Calculated properties

Calculations on a single interstitial Cu atom in a-La₂O₃ (net charge +2, Fermi energy at midgap, cell average over ground-state sites) with PBEsol on r2SCAN geometries (remark: not checked against measurements; a learned potential made the glass; the glass settled further in some cells) yield a dissolution energy relative to bulk Cu of 1.64 eV and an insertion energy relative to an isolated Cu atom of -2.43 eV.